{"compound": "InAlO3", "space_group": "C2/m", "method": "PBEsol", "me* [m_0]": 0.29}
{"compound": "anatase-type SnO2", "system": "ε_biax = -4.5% in the (100) plane, all other strains zero", "method": "r²SCAN", "me* [m_0]": 0.28, "experiment": "unstrained SnO2 (P42/mnm): electron mass = 0.3 m_e (density-of-states)"}
{"compound": "Li5SbO5", "space_group": "C2/m, monoclinic", "system": "uniaxial strain ∥ [001]: -3%", "method": "GLLB-SC", "me* [m_0]": 0.63}
{"compound": "P2O3", "space_group": "Fd-3m", "method": "r2SCAN+D3(BJ)", "me* [m_0]": 2.72}
{"compound": "B8N7P", "space_group": "Fmm2", "method": "vdW-DF-cx", "me* [m_0]": 0.42}
{"compound": "GeSb2Se2Te2", "system": "nanosheet, uniaxial strain of -1% in the sheet plane, transverse to the shortest primitive vector", "method": "r²SCAN", "remark": "doubtful: the k-points may have missed a band edge, or a crossing of bands", "me* [m_0]": 0.20}
{"compound": "Ta2O5", "space_group": "Pmmn, orthorhombic", "system": "(100)-plane biaxial strain: -1.5%", "method": "rev-vdW-DF2", "me* [m_0]": 0.41}
{"compound": "wurtzite-derived ZnSiN2", "system": "+3% [010] uniaxial strain, lateral dimensions fixed", "method": "PBE+D3(BJ)", "me* [m_0]": 0.32}
{"compound": "Mg3Hf2O7", "space_group": "Cmc21, orthorhombic", "system": "(001)-plane biaxial strain: +4.5%", "method": "vdW-DF-C09", "me* [m_0]": 0.40}
{"compound": "ordered PbS0.5Se0.25Te0.25", "space_group": "Pm, monoclinic", "method": "rev-vdW-DF2", "remark": "doubtful", "me* [m_0]": 0.45}
{"compound": "clinoenstatite (MgSiO3)", "space_group": "P21/c", "method": "mBJ", "me* [m_0]": 0.49}
{"compound": "Sb2Se3", "space_group": "Pnma, orthorhombic", "system": "uniaxial strain ∥ [010]: +2%", "method": "PBE+D3(BJ)", "remark": "doubtful", "me* [m_0]": 0.27, "experiment": "unstrained Sb2Se3 (Pnma): electron mass = 2.2 m_e"}
{"compound": "NaTaSO2", "space_group": "P4/mmm, tetragonal", "system": "ε_biax = +2% in the (110) plane, all other strains zero", "method": "LDA", "me* [m_0]": 0.27}
{"compound": "Ga2AlSb3", "space_group": "P3m1, trigonal", "method": "PBEsol", "remark": "doubtful: the gap is so narrow that the bands may be inverted", "me* [m_0]": 0.02}
{"compound": "AlB5N6", "space_group": "Amm2", "system": "at 6 GPa", "method": "LDA", "me* [m_0]": 0.44}
{"compound": "ordered CdS0.25Se0.75", "space_group": "Cm, monoclinic", "system": "uniaxial strain ∥ [010]: +3%", "method": "RPBE", "me* [m_0]": 0.09}